When Ba2ZrSnO6 (Fm-3m) is calculated with HSE12 (remark: doubtful: the cell and its end members may not have kept one structure), the energy of mixing ΔE_mix (reference states: BaSnO3 and BaZrO3, both in space group Pm-3m) is -22.91 meV/atom.